Relaxed structures from a DFT study of the recoil ejection of Br from the surface of initially bare Si(100), with buckled dimers (p(2×2)), then modified (added Br: 3.4 per nm²)

They can include metastable forms, forms that only their symmetry keeps from distorting, and reference structures, such as a clean host or a free molecule. Many lattices were held, and may come from another functional. Learned potentials proposed many of the starting structures, and made any amorphous part.

A slab (4 Br, 16 H and 56 Si atoms), relaxed in r2SCAN with the first 32 atoms held:
76
Lattice="10.8715 0 0 0 10.8715 0 0 0 25" pbc="T T F"
H 0.814 0.797 2.007
H 6.227 0.815 2
H 1.92 1.904 2.007
H 7.338 1.927 2
H 3.515 3.532 2.007
H 8.969 3.509 2
H 4.622 4.638 2.007
H 10.08 4.62 2
H 6.25 6.233 2.007
H 0.791 6.251 2
H 7.356 7.339 2.007
H 1.903 7.362 2
H 3.533 8.945 2
H 8.951 8.968 2.007
H 4.644 10.056 2
H 10.057 10.074 2.007
Si 0 0 2.929
Si 5.436 0 2.929
Si 2.718 2.718 2.929
Si 8.154 2.718 2.929
Si 0 5.436 2.929
Si 5.436 5.436 2.929
Si 2.718 8.154 2.929
Si 8.154 8.154 2.929
Si 4.077 1.359 4.287
Si 9.513 1.359 4.287
Si 1.359 4.077 4.287
Si 6.795 4.077 4.287
Si 4.077 6.795 4.287
Si 9.513 6.795 4.287
Si 1.359 9.513 4.287
Si 6.795 9.513 4.287
Si 8.145 0.011 5.646
Si 5.474 2.689 5.643
Si 10.835 2.756 5.644
Si 8.171 5.414 5.644
Si 2.701 5.458 5.644
Si 0.037 8.115 5.644
Si 5.397 8.183 5.642
Si 2.726 10.86 5.646
Si 1.343 1.377 6.918
Si 4.096 4.08 6.906
Si 6.776 6.792 6.906
Si 9.529 9.495 6.917
Si 6.817 1.355 7.085
Si 9.507 4.092 7.099
Si 1.365 6.779 7.099
Si 4.054 9.516 7.085
Si 2.706 2.752 8.216
Si 5.436 5.436 8.249
Si 8.166 8.119 8.216
Si 0.001 0 8.258
Si 5.436 0 8.458
Si 8.169 2.708 8.505
Si 0.001 5.435 8.516
Si 2.703 8.163 8.505
Si 4.02 1.445 9.695
Si 1.396 3.949 9.748
Si 6.729 4.141 9.738
Si 4.143 6.73 9.739
Si 9.476 6.922 9.748
Si 6.851 9.426 9.695
Si 9.67 1.372 9.795
Si 1.203 9.499 9.795
Si 1.964 0.704 10.513
Si 8.909 10.165 10.509
Si 4.907 3.235 10.935
Si 3.183 4.934 10.927
Si 7.69 5.936 10.926
Si 5.966 7.635 10.936
Si 0.449 2.321 11.212
Si 10.423 8.549 11.211
Br 5.423 2.562 13.002
Br 8.282 5.406 13.012
Br 2.59 5.467 13.012
Br 5.461 8.301 13.008
